Simulation summary

Crystal  Case  Theory  Remark  Net s spin on the atom (in its PAW sphere) [electrons]  Net p spin on the atom (in its PAW sphere) [electrons]
amorphous InGaZnO4 with a low mass density of 5.24 g cm⁻³  O atom (neighbours Ga at 1.81 Å (which has 3 O), In at 2.15 Å (5 O), In at 2.18 Å (5 O); 2.79 Å from the defect) at an O vacancy (charge +1; the missing O was bonded to 2 Ga and 2 Zn; nearest metals Ga at 1.7 Å, Ga at 1.9 Å, Zn at 2.5 Å, Zn at 3.3 Å and Zn at 3.7 Å)  DFT-r2SCAN  a learned potential made the glass; this form is never the stable one in HSE06  0.005  0.055